We ran r²SCAN on Ca₂TiO₄ (space group No. 139) and found that its shear modulus is 91 GPa and its Young's modulus is 228 GPa.

When GeV2O6 (space group P-1) is calculated with r2SCAN+U, the shear modulus is 70 GPa and the Young's modulus is 182 GPa.